Q: What does r2SCAN+rVV10 give for the sodium tin telluride Na$_2$Sn$_3$Te$_6$ [C2/m, No. 12]?
A: The CIE 1976 lightness is 64, the colour parameter a* is -1, the color parameter b* is -3 and the C* (CIELAB color) is 3.

Q: What does r²SCAN give for intermetallic Mn$_4$Co$_3$Ni [I4/mmm, No. 139]?
A: The CIE 1976 lightness is 75, the colour parameter a* is -1, the color parameter b* is -3 and the C* (CIELAB color) is 4.

Task: estimate the r²SCAN result for Ir5BeGa4 [P4/mmm].
Answer: CIE 1976 lightness 74, colour parameter a* 2, color parameter b* 1 and C* (CIELAB color) 2

Task: estimate the r²SCAN result for intermetallic LaPdCuGa [R3m, No. 160].
Answer: CIE 1976 lightness 75, colour parameter a* 8, color parameter b* 5 and C* (CIELAB color) 9

Q: What does r²SCAN give for the platinum silver silicide Pt$_2$AgSi$_4$ [R$\bar{3}$m, No. 166]?
A: The CIE 1976 lightness is 76, the colour parameter a* is 0.00, the color parameter b* is 9 and the C* (CIELAB color) is 9.

Q: What does r²SCAN give for intermetallic Co$_3$Ir [P$\bar{6}$m2, No. 187]?
A: The CIE 1976 lightness is 86, the colour parameter a* is 1, the color parameter b* is 1 and the C* (CIELAB color) is 2.

Task: estimate the r²SCAN result for intermetallic ScNi$_4$Rh [F$\bar{4}$3m, No. 216].
Answer: CIE 1976 lightness 82, colour parameter a* 0.00, color parameter b* 0.00 and C* (CIELAB color) 0.00

Task: estimate the r²SCAN result for the strontium gold tin germanide Sr$_2$Au$_3$Sn$_4$Ge [P$\bar{4}$m2, No. 115].
Answer: CIE 1976 lightness 78, colour parameter a* 0.00, color parameter b* 1 and C* (CIELAB color) 1

Task: estimate the r²SCAN result for intermetallic YSc$_3$Au$_2$ [Pmc2$_1$, No. 26].
Answer: CIE 1976 lightness 74, colour parameter a* 5, color parameter b* 1 and C* (CIELAB color) 5

Q: What does r²SCAN give for intermetallic TaPd$_4$Pt [C2/m, No. 12]?
A: The CIE 1976 lightness is 81, the colour parameter a* is 0.00, the color parameter b* is -2 and the C* (CIELAB color) is 2.

Task: estimate the r²SCAN result for the copper zinc selenide CuZnSe$_2$ [Pmn2$_1$, No. 31].
Answer: CIE 1976 lightness 35, colour parameter a* 32, color parameter b* -5 and C* (CIELAB color) 32

Q: What does r²SCAN give for intermetallic Sr$_2$Zn$_3$ [Cmce, No. 64]?
A: The CIE 1976 lightness is 86, the colour parameter a* is 0.00, the color parameter b* is 10 and the C* (CIELAB color) is 10.

Task: estimate the r²SCAN result for intermetallic Zr$_2$MnOs$_3$ [R$\bar{3}$m, No. 166].
Answer: CIE 1976 lightness 83, colour parameter a* -1, color parameter b* 3 and C* (CIELAB color) 3

Q: What does r²SCAN give for intermetallic Sr$_5$Pt$_2$In [I4/mcm, No. 140]?
A: The CIE 1976 lightness is 78, the colour parameter a* is -2, the color parameter b* is 4 and the C* (CIELAB color) is 4.

Q: What does r²SCAN give for intermetallic LaPdAl$_4$ [Pmma, No. 51]?
A: The CIE 1976 lightness is 82, the colour parameter a* is -1, the color parameter b* is -1 and the C* (CIELAB color) is 1.

Q: What does r²SCAN give for intermetallic HfTiIr [Imma, No. 74]?
A: The CIE 1976 lightness is 78, the colour parameter a* is 4, the color parameter b* is 3 and the C* (CIELAB color) is 5.